Computed values

Formula; Space group; Case; Functional; Remark; Result
4H-silicon carbide; -; N-vacancy pair (NC–VC), in the lowest form on its migration path; DFT-PBEsol; "a rival form or path lies close; not checked against measurements"; "charge-state -1 relaxation volume, Fermi level pinned to the valence band edge -2.6 Å3; relaxation volume at charge -1, Fermi level at the bottom of the conduction band -2.7 Å3"
monoclinic hafnium oxide; -; H-N pair (H_i–N_i), in its lowest form at each charge; DFT-HSE06; "the pair may not be bound; not checked against measurements"; "charge-state +3 relaxation volume, Fermi level pinned to the valence band edge 7.9 Å3; relaxation volume at charge +3, Fermi level at the bottom of the conduction band 8.1 Å3"
diamond cubic Si; Fd-3m; Al on Si's site next to Sn on Si's site, in its lowest form at each charge; DD-r2SCAN; the pair may not be bound; "charge-state -1 relaxation volume, Fermi level pinned to the valence band edge 16.4 Å3; relaxation volume at charge -1, Fermi level at the bottom of the conduction band 19.2 Å3; dE_f/dε_∥ ((001) biaxial strain, tension positive, charge state -1, EF = E_VBM) -129 meV/%; strain derivative of the defect formation energy for uniaxial stress along [110] (tensile strain positive), charge state -1, EF at the VBM, minimum over defect orientations -63 meV/%; max. dE_f/dε over orientations (uniaxial stress ∥ [110], tensile ε > 0, q = -1, EF = E_VBM) -58 meV/%"